[r²SCAN] Zn2BiSbO6 (R-3), neutral missing Zn atom, 40-atom cell: mean outward relaxation of the nearest neighbours around the defect = 0.176 angstrom, maximum change in position of a host atom = 0.343 angstrom
[r²SCAN] ScNiAl (P31m), neutral Ni vacancy (9-fold site), 27-atom cell: mean outward relaxation of the nearest neighbours around the defect = 0.038 angstrom, maximum change in position of a host atom = 0.115 angstrom
[r²SCAN] Ag8CuIn3 (P3m1), neutral missing Ag atom (site 6 of 8), 48-atom cell: mean outward relaxation of the nearest neighbours around the defect = -0.045 angstrom
[r²SCAN] Hf3Si3N8 (C2), neutral Hf vacancy (site 1 of 2), 28-atom cell: mean outward relaxation of the nearest neighbours around the defect = -0.274 angstrom, maximum change in position of a host atom = 1.167 angstrom
[GGA-PBEsol] FeCoNiGa (I-4m2), neutral Fe-on-Ga antisite defect, 32-atom cell: mean outward relaxation of the nearest neighbours around the defect = -0.023 angstrom, maximum change in position of a host atom = 0.046 angstrom
[r2SCAN+D3(BJ)] InGa3S4 (R3m), neutral missing In atom, 32-atom cell: mean outward relaxation of the nearest neighbours around the defect = 0.157 angstrom, maximum change in position of a host atom = 1.326 angstrom
[r²SCAN] CoZnSb (F-43m), neutral missing Co atom, 24-atom cell: mean outward relaxation of the nearest neighbours around the defect = -0.012 angstrom, maximum change in position of a host atom = 0.044 angstrom
[r²SCAN] Zr6GaAl (P-6m2), neutral Zr vacancy (site 2 of 2), 24-atom cell: mean outward relaxation of the nearest neighbours around the defect = -0.060 angstrom, maximum change in position of a host atom = 0.253 angstrom